Formula & Space group & Functional & Remark & Result \\
\hline
Pd$_{5}$ZnSb & P4/mmm, tetragonal & r2SCAN meta-GGA & metallic, and in good metals electrons carry most of the heat & bulk-to-shear modulus ratio 3.07; speed of longitudinal sound waves 4.59 km s⁻¹; shear-wave speed c$_{s}$ 2.19 km s⁻¹; Debye sound velocity v$_{D}$ 2.46 km s⁻¹; Debye temperature θ$_{D}$ 288 K; minimum lattice thermal conductivity κ$_{min}$ 0.77 W/(m·K) \\
Rh$_{4}$Sn$_{3}$Si & Pm, monoclinic & r2SCAN meta-GGA & - & R at λ = 450 nm 48 %; R at λ = 550 nm 53 %; R at λ = 633 nm 54 %; R at λ = 650 nm 55 % \\
BaIn$_{2}$Se$_{2}$S$_{2}$ & Cccm, orthorhombic & r²SCAN+rVV10 & - & Se 4p-band center vs. VBM (occupied states) -1.50 eV; S 3p PDOS per atom integrated over occupied states 4.9; S 3p-band center vs. VBM (occupied states) -1.69 eV \\
C$_{6}$H$_{6}$Cl$_{2}$CuN$_{4}$ & P$\bar{1}$, triclinic & r²SCAN+rVV10 & - & conduction-band density-of-states effective mass 11 m₀; conduction band effective density of states N$_{c}$ at 300 K 9e+20 cm⁻³; gap to the next-higher conduction band in the same spin channel 0.00 eV; separation between the spin-up and spin-down conduction band minima 1.81 eV; effective mass of holes 9.9 m₀; hole density-of-states effective mass 7.3 m₀ \\
Ag$_{8}$CuF$_{6}$ & P$\bar{1}$, triclinic & r2SCAN meta-GGA & - & μ_0M_s 0.050 T; degree of spin polarisation at the Fermi energy -9 % \\
CsPo4Rb & P4/mmm, tetragonal & r²SCAN+rVV10 & - & density of states at the Fermi level with spin-orbit coupling 0.38 per eV per atom \\
GaI3 & P21/c & r²SCAN+rVV10 & - & m$_{e}$* 2.40 m₀ \\
Sr$_{2}$ZnSbAs & P2$_{1}$/m, monoclinic & r²SCAN+rVV10 & - & electric field gradient V$_{zz}$ at Zn 11.3 ×10²¹ V/m²; (V$_{xx}$ − V$_{yy}$)/V$_{zz}$ at the Zn site 0.50; abs(C$_{Q}$) for Zn 33.3 MHz; Zn NQR frequency ν$_{NQR}$ (highest line) 9.56 MHz; electric field gradient V$_{zz}$ at Sb 7.73 ×10²¹ V/m²; (V$_{xx}$ − V$_{yy}$)/V$_{zz}$ at the Sb site 0.69 \\
Ag8SiS6 & Pna21 & r2SCAN meta-GGA & - & m$_{e}$* 0.25 m₀ \\
ScMgNiPd & F$\bar{4}$3m, cubic & r2SCAN meta-GGA & metallic, and in good metals electrons carry most of the heat & electronic contribution to the thermal conductivity at 300 K (Wiedemann–Franz law) 70 W/(m·K); bulk-to-shear modulus ratio 3.09; speed of longitudinal sound waves 5.05 km s⁻¹; shear-wave speed c$_{s}$ 2.40 km s⁻¹; Debye sound velocity v$_{D}$ 2.70 km s⁻¹; Debye temperature θ$_{D}$ 320 K; minimum lattice thermal conductivity κ$_{min}$ 0.87 W/(m·K) \\
Sc3Cu2Zn4 & C2/m & r2SCAN meta-GGA & - & hyperbolic window width 0.00 eV; average interband contribution to Im(ε) in the 800–2500 nm range 43 \\
La$_{2}$Ni$_{5}$Zn$_{5}$ & Pmmm, orthorhombic & r2SCAN meta-GGA & - & volume per atom 15.7 Å3/atom \\
Sr2ThF8 & I4/mmm & r²SCAN with spin–orbit coupling & - & VB spin splitting 0.00 meV; valence-band spin-splitting strength α$_{v}$ 0.00 eV Å; conduction-band spin splitting 0.00 meV; conduction-band spin-splitting constant α 0.00 eV Å \\
WMnP & Pnma, orthorhombic & r2SCAN meta-GGA & - & W 5d PDOS per atom integrated over occupied states 5.3; tungsten 5d band centre (filled states only, Fermi level at zero) -3.45 eV; Mn 3d PDOS per atom integrated over occupied states 5.9; manganese 3d band centre (filled states only, Fermi level at zero) -2.65 eV; P 3p PDOS per atom integrated over occupied states 3.6; phosphorus 3p band centre (filled states only, Fermi level at zero) -6.10 eV \\
half-Heusler TaIrGe & - & r2SCAN meta-GGA & - & computed smallest same-k valence-to-conduction gap with SOC 2.04 eV \\
Ca$_{2}$AgNiN$_{2}$ & Pmmm, orthorhombic & r2SCAN meta-GGA & - & perceptual lightness L* 59; color coordinate a* 3; CIELAB yellow-blue coordinate b* -2; colour coordinate C* (CIELAB) 4 \\